crystal; case; theory; remark; result
clean tungsten (110) surface; "reaction MoO2Cl2 → MoO2Cl* + Cl* at a full inhibitor layer of butanethiol (bound by BuSH → C4H9* + S* + ½ H2; 2.7 per nm²), 1.48 nm² cell, gas at 10 Pa"; transition-state theory on optB88-vdW//r2SCAN+rVV10; "not checked against measurements; from a constrained structure, not a true saddle; the adsorbed precursor is ionized, so this holds only at about one per cell; the inhibitors move aside, over an unknown barrier; the top may be a constrained point on the way into the layer; with estimated vibrations"; log10 of the rate constant of the reaction from the adsorbed state in s⁻¹ (400 °C) 4.8
clean copper (111) surface; "reaction [C4H9S]* + Hf(NMe2)4 → NMe2* + [C4H9S]Hf(NMe2)3* (Hf(NMe2)4 = tetrakis(dimethylamido)hafnium) at a full inhibitor layer of diethyl sulfide (bound by Et2S → C4H9S* + ½ H2; 2.7 per nm²), 1.48 nm² cell, gas at 10 Pa"; transition-state theory on rev-vdW-DF2//r2SCAN+rVV10; "not checked against measurements; with estimated vibrations"; log10 of the rate constant of the reaction from the adsorbed state in s⁻¹ (250 °C) -10.4
β-Si3N4(0001) with 6.0 OH and 6.0 NH per nm²; reaction N-H* + HfI4 → N-HfI3* + HI, 1.50 nm² cell, gas at 10 Pa; transition-state theory on rev-vdW-DF2//r2SCAN+rVV10; "this method missed its lab check on sticking probabilities; includes a surface proton's move; other bonds change too; the saddle may be that of another motion; the slab has a lower form; with estimated vibrations"; log10 of the rate constant of the reaction from the adsorbed state in s⁻¹ (250 °C) -6.4
amorphous SiO2 with 4.1 OH per nm², carrying the product of O-H* + Ru(dmpd)2 → O-Ru(dmpd)* + Hdmpd; reaction Ru(dmpd)* + H2 → RuH(dmpd)* + H* (with that H on an atom that held the fragment), 1.45 nm² cell, gas at 10 Pa; transition-state theory on ωB97M-V//r2SCAN+rVV10; "not checked against measurements; one patch of a glass that a learned potential made; the precursor's own reaction is doubtful; the slab has a lower form"; log10 of the rate constant of the reaction from the adsorbed state in s⁻¹ (250 °C) 6.3
amorphous HfO2 with 6.7 OH per 100 Å² of surface; "reaction O-[C4H12NSi]* + Hf(NEtMe)4 → O-Hf(NEtMe)3* + [C4H12NSi]NEtMe (Hf(NEtMe)4 = tetrakis(ethylmethylamido)hafnium) at a full inhibitor layer of bis(dimethylamino)dimethylsilane (bound by SiMe2(NMe2)2 + H* → SiC4H12N* + C2H7N; 1.7 per nm²), less one molecule per cell,, 1.19 nm² cell, gas at 10 Pa"; transition-state theory on HSE06-D3(BJ)//r2SCAN+rVV10; "not checked against measurements; crowded by its periodic images; from a constrained structure, not a true saddle; one patch of a glass that a learned potential made; with estimated vibrations"; log10 of the rate constant of the reaction from the adsorbed state in s⁻¹ (250 °C) -4.4
bare Ru(0001); "reaction Hf(NEtMe)4 → C12H31HfN4* + H* (by C-H scission; Hf(NEtMe)4 = tetrakis(ethylmethylamido)hafnium) at a full inhibitor layer of acetylacetone (enol) (bound by Hacac → C5H7O2* + ½ H2; 2.5 per nm²), 1.57 nm² cell, gas at 10 Pa"; transition-state theory on optB88-vdW//r2SCAN+rVV10; "not checked against measurements; an unconfirmed saddle; the inhibitors move aside, over an unknown barrier; with estimated vibrations"; log10 of the rate constant of the reaction from the adsorbed state in s⁻¹ (250 °C) -5.5
amorphous Al2O3 with 7.2 OH per nm²; "reaction [C6H6N]* + GaMe3 → Me* + [C6H6N]GaMe2 (GaMe3 = trimethylgallium) at a full inhibitor layer of aniline (bound by aniline + OH* → C6H6N* + H2O; 4.5 per nm²), less one molecule per cell,, 1.11 nm² cell, gas at 10 Pa"; transition-state theory on HSE06-D3(BJ)//r2SCAN+rVV10; "not checked against measurements; an unconfirmed saddle; one patch of a glass that a learned potential made; the slab has a lower form; with estimated vibrations"; log10 of the rate constant of the reaction from the adsorbed state in s⁻¹ (250 °C) -3.6
amorphous Ta2O5 with 4.7 OH per 100 Å² of surface; "reaction [C2H3O2]* + HfCl4 → Cl* + [C2H3O2]HfCl3* at a full inhibitor layer of acetic acid (bound by AcOH + OH* → C2H3O2* + H2O; 3.9 per nm²), less one molecule per cell,, 1.27 nm² cell, gas at 10 Pa"; transition-state theory on HSE06-D3(BJ)//r2SCAN+rVV10; "not checked against measurements; from a constrained structure, not a true saddle; one patch of a glass that a learned potential made; the slab has a lower form; with estimated vibrations"; log10 of the rate constant of the reaction from the adsorbed state in s⁻¹ (250 °C) 10.3
clean molybdenum (110) surface; "reaction Mo(NtBu)2(NMe2)2 → Mo(NtBu)(NMe2)2* + NtBu* (Mo(NtBu)2(NMe2)2 = bis(tert-butylimido)bis(dimethylamido)molybdenum) at a full inhibitor layer of trimethoxy(propyl)silane (bound by Si(nPr)(OMe)3 → SiC5H13O2* + CH2O* + ½ H2; 2.0 per nm²), 1.54 nm² cell, gas at 10 Pa"; transition-state theory on rev-vdW-DF2//r2SCAN+rVV10; "not checked against measurements; from a constrained structure, not a true saddle; its electronic state is in doubt; with estimated vibrations"; log10 of the rate constant of the reaction from the adsorbed state in s⁻¹ (250 °C) -57.5
OH-covered Cu2O(100) (5.6 bridging OH per nm²), a model for native Cu oxide; "reaction Hf(OtBu)4 → Hf(OtBu)3* + OtBu* (with further changes of bonds; Hf(OtBu)4 = tetrakis(tert-butoxo)hafnium), 1.43 nm² cell, gas at 10 Pa"; transition-state theory on HSE06-D3(BJ)//r2SCAN+rVV10; "r2SCAN+rVV10 missed its lab check on sticking probabilities; crowded by its periodic images; includes a rearrangement of the surface; with estimated vibrations"; log10 of the rate constant of the reaction from the adsorbed state in s⁻¹ (250 °C) 7.4
clean TiN(100) surface; "reaction Ru(PhEt)(Et-chd) → Ru(PhEt)* + Et-chd* (Ru(PhEt)(Et-chd) = (1-ethyl-1,4-cyclohexadiene)(ethylbenzene)ruthenium) at a full inhibitor layer of butylphosphonic acid (bound by BuPO3H2 → PC4H10O3* + ½ H2; 5.6 per nm²), 1.78 nm² cell, gas at 10 Pa"; transition-state theory on optB88-vdW//r2SCAN+rVV10; "not checked against measurements; a structure isn't fully relaxed; a surface atom is drawn up, over an unknown barrier; from a constrained structure, not a true saddle; its electronic state is in doubt; with estimated vibrations"; log10 of the rate constant of the reaction from the adsorbed state in s⁻¹ (250 °C) -91.2
amorphous WO3 with 4.1 OH per nm² (a model of tungsten's native oxide); reaction butanal → C4H7O* + H* (by C-H scission), 1.46 nm² cell, gas at 10 Pa; transition-state theory on HSE06-D3(BJ)//r2SCAN+rVV10; "r2SCAN+rVV10 missed its lab check on sticking probabilities; a higher saddle may lie on the way; an unconfirmed saddle; its electronic state is in doubt; one patch of a glass that a learned potential made; with estimated vibrations"; log10 of the rate constant of the reaction from the adsorbed state in s⁻¹ (250 °C) -11.3
hydroxylated monoclinic ZrO2(-111) with 4.5 bridging OH nm⁻²; "reaction MoCl5 → MoCl4* + Cl* at a full inhibitor layer of aniline (bound by aniline + OH* → C6H6N* + H2O; 2.3 per nm²), less one molecule per cell,, 1.33 nm² cell, gas at 10 Pa"; transition-state theory on optB88-vdW//r2SCAN+rVV10; "not checked against measurements; with estimated vibrations"; log10 of the rate constant of the reaction from the adsorbed state in s⁻¹ (400 °C) 9.5
amorphous InGaZnO4 with 6.9 OH per 100 Å² of surface; "reaction HfCl4 → HfCl3* + Cl* at a full inhibitor layer of butanethiol (bound by BuSH + OH* → C4H9S* + H2O; 5.2 per nm²), 1.16 nm² cell, gas at 10 Pa"; transition-state theory on HSE06-D3(BJ)//r2SCAN+rVV10; "not checked against measurements; a surface atom is drawn up, over an unknown barrier; from a constrained structure, not a true saddle; one patch of a glass that a learned potential made; the slab has a lower form; the top may be a constrained point on the way into the layer; with estimated vibrations"; log10 of the rate constant of the reaction from the adsorbed state in s⁻¹ (250 °C) 3.6
amorphous Si2N2O (1.7 NH2/nm², 3.4 OH/nm², 3.4 NH/nm²); reaction N-H* + SiMe3(NMe2) → N-SiMe3* + HNMe2 (SiMe3(NMe2) = (dimethylamino)trimethylsilane), 1.18 nm² cell, gas at 10 Pa; transition-state theory on HSE06-D3(BJ)//r2SCAN+rVV10; "r2SCAN+rVV10 missed its lab check on sticking probabilities; its edge-sharing tetrahedra may be unusually reactive; one patch of a glass that a learned potential made; the slab has a lower form; with estimated vibrations"; log10 of the rate constant of the reaction from the adsorbed state in s⁻¹ (250 °C) -0.7
amorphous TiO2 with 4.1 OH per 100 Å² of surface; "reaction O-H* + Ru(EtCp)2 → O-Ru(EtCp)* + EtCpH (Ru(EtCp)2 = bis(ethylcyclopentadienyl)ruthenium) at a full inhibitor layer of butylphosphonic acid (bound by BuPO3H2 + OH* → PC4H10O3* + H2O; 3.4 per nm²), 1.46 nm² cell, gas at 10 Pa"; transition-state theory on optB88-vdW//r2SCAN+rVV10; "not checked against measurements; from a constrained structure, not a true saddle; its electronic state is in doubt; one patch of a glass that a learned potential made; with estimated vibrations"; log10 of the rate constant of the reaction from the adsorbed state in s⁻¹ (250 °C) -75.1